First-principles data

cubic O8 Pb6 Si1 in F-43m (same cell size and shape as Sn6SiO8) was studied in MS1, where its median energy of optical excitations equals 5.356 eV. Within MVS, tetragonal K1 Sb1 Sr1 in P4/nmm (same cell size and shape as KCaSb) is found to have a median energy of optical excitations of 4.370 eV. delafossite YCuO2 in R-3m was studied in GGA-PBEsol, where its median energy of optical excitations equals 6.112 eV. Within rVV10, cubic Se2 Sn1 in Fd-3m is found to have a median energy of optical excitations of 3.384 eV and a ΔE vs. 1T structure of 14.31 meV atom⁻¹. cubic As1 Cl6 Na1 Rb2 in Fm-3m was studied in r²SCAN, where its median energy of optical excitations equals 8.219 eV. cubic Cs2 F6 Ti1 in Fm-3m was studied in vdW-DF2, where its median energy of optical excitations equals 11.34 eV. Within GGA-PBEsol, tetragonal Be1 Te1 in P4_2/mnm is found to have a median energy of optical excitations of 5.101 eV. Within HSE06, NaAgGa2O4 in R-3m (1 + 1 superlattice) is found to have a median energy of optical excitations of 7.766 eV. Within r2SCAN+rVV10, tetragonal Lu2 O5 Sr3 Te1 in P4/mmm is found to have a median energy of optical excitations of 6.753 eV. Within MS0, tetragonal Ag2 Pb1 Se2 in I4/mmm is found to have a median energy of optical excitations of 2.320 eV. tetragonal Bi1 Ca1 I1 O2 in I4mm was studied in HSE06+BSE, where its median energy of optical excitations equals 5.644 eV. Within mBJ, tetragonal Bi1 Cd1 I1 O2 in I4mm is found to have a median energy of optical excitations of 6.333 eV. cubic double perovskite Sr2AlNbO6 was studied in evGW0@r2SCAN, where its median energy of optical excitations equals 11.32 eV. tetragonal Ba1 K1 Sb1 in P4/nmm was studied in WC, where its median energy of optical excitations equals 2.790 eV. Within HSE06+BSE, RbInF2Cl2 in P4/mmm is found to have a median energy of optical excitations of 8.796 eV.